| Crystal | Space group | Case | Theory | E_vac − E_CBM [eV] |
|---|---|---|---|---|
| ordered Sn0.5Ge0.5Te (010) | Cm | d_slab = 10.7 Å | r²SCAN | 4.12 |